r2SCAN+SOC run on Al₄NiIr₂Ru in P4mm, tetragonal, Ag at the Ir position (Ag_Ir) (14-fold site), 1 of 8 replaced finished: ΔE_sub = 2.54 eV